At the HSE level, C2Mg [P42/mnm, no. 136] shows a computed smallest valence-to-conduction band gap at the same k-point of 4.012 eV.
At the HSE12s level, benitoite-type BaO9Si4 shows a computed largest spacing between adjacent energy levels near the Fermi level of 6.531 eV and a computed electronic gap between occupied and empty levels of 6.531 eV.
According to r²SCAN, AsIrZr [Imm2, no. 44] has an atomic volume of 17.4 Å3/atom.
According to r2SCAN+D3(BJ), a Bi-for-Tc substitution (Bi_Tc) in O3SrTc [C2/m, no. 12] (1 out of 6) has a net magnetic moment of the simulation cell (spin only) of 0.000 Bohr magnetons and a largest single-site spin moment (m_max) of 0.222 Bohr magnetons.
At the r²SCAN level, FeNi4Pd6Ru [C2/m, no. 12] shows a νH of 0.317, a speed of sound (longitudinal, polycrystalline) of 5.337 km/s, a S-wave velocity of the polycrystalline material of 2.764 km/s and a θD from the mean sound velocity of 388.2 K.
At the HSEsol level, the (100) surface of Mg4Sn3 [Immm] (8.1 Å film) shows a density of states within about 0.2 eV of the Fermi energy of 0.379 states/eV per atom.
At the r²SCAN level, orthorhombic BeSiN2 [Pna21] shows a heat of formation of -1.44 eV per atom.
According to r²SCAN, Li2MgS2Se2Si [C2, no. 5] has a hole effective mass mh* harmonically averaged over directions of 1.357 mₑ, a G_VRH of 19.06 GPa, a VRH Young's modulus of 49.73 GPa, a maximum zone-centre vibrational frequency of the computational cell of 510.8 cm^-1, an alloy formation enthalpy from the I-42m parent compounds MgLi2SiS4 and MgLi2SiSe4 of 2.752 meV/atom and a νH of 0.305.
According to r²SCAN, AlCuZr [P-6m2, no. 187] has a lattice parameter a of 4.220 Å, a c lattice constant of 6.557 Å, a crystal density of 5.971 g/cm^3, a mean nearest-neighbor separation of 2.588 Å and a closest atom–atom distance of 2.453 Å.
According to TASK, a sheet of SiC [R3m] (1 layer) (remark: doubtful) has an average electron effective mass of 0.69 mₑ.
According to r²SCAN, a neutral interstitial O atom (O_i) in CuPt5 [P4/mmm, no. 123] (calculated in a cell of 24 atoms) has a maximum atomic displacement in the host lattice of 0.264 Å.
According to vdW-DF, the neutral Te vacancy (V_Te) (site 1 of 3) in MgSn4Te5 [C2/m, no. 12] (30-atom cell, μi = μi(pure element)) (remark: doubtful: it includes the strain energy of another functional's geometry) has a defect formation enthalpy ΔHf of 1.85 eV.
At the r²SCAN level, Al3Ni13 [Amm2, no. 38] shows a density of states within about 0.4 eV of the Fermi energy of 1.022 states/eV per atom, a spin polarisation of the electronic states near the Fermi level of -54.03 % and a largest single-site spin moment (m_max) of 0.532 Bohr magnetons.
According to HSE, InNZr2 [Cmcm, no. 63] has a density of states within about 0.2 eV of the Fermi energy of 0.443 states/eV per atom.
At the GGA-PBEsol level, a neutral Pt-on-Ir antisite (Pt_Ir) in IrPtSr6 [P-31c, no. 163] (calculated in a cell of 32 atoms) shows a density of states within about 0.4 eV of the Fermi energy of 0.604 states/eV per atom.
At the SevenNet-0 (machine-learned potential) level, a Ta-for-Nb substitution (Ta_Nb) in NbNi4Rh [F-43m, no. 216] (1 out of 4) shows a substitution energy of -0.29 eV.
According to r²SCAN, the (11-20) CuNiSn2 surface [P-3m1, no. 164] (8.0 Å thick) has a computed band gap of 0.00 eV.
At the HSE level, the (110) surface of Hf2Pd3Ag [P4mm] (7.3 Å film) shows a vacuum work function of 4.13 eV.
At the SG4 level, ordered Ta0.8Nb0.2W [P4/mmm, no. 123] shows a density of states within about 0.2 eV of the Fermi energy of 0.707 states/eV per atom.
According to HSE, the (010) InSb2Se surface [P-1, no. 2] (13.9 Å thick) has a computed band gap of 1.32 eV.
According to r²SCAN, Cr substituting for V in NbVAl2 [P4/mmm] (25% Cr) has a lattice parameter a of 3.901 Å, a c lattice constant of 4.094 Å, a mean distance between the dopant and its 12 nearest neighbours of 2.815 Å and a ΔV/V (per-atom volumes) of 1.153 %.
At the rVV10 level, Bi3La4Te [I4/mmm, no. 139] (remark: doubtful: it includes the strain energy of another functional's geometry) shows a heat of formation of -1.20 eV per atom.
At the r2SCAN-L level, Fe [P6/mmm, no. 191] (remark: doubtful: it relaxed to a cell whose proportions differ from the given one's by over 8%) shows a net magnetic moment μ of 2.65 μB per atom. In the lab, Fe (bcc, Im-3m) shows a saturation moment per atom of 2.2 μB.
At the GGA-PBEsol level, a Ni-for-Pb substitution (Ni_Pb) in rocksalt PbSe [Fm-3m, no. 225] (1 out of 16) shows a computed electronic gap between occupied and empty levels of 0.000 eV.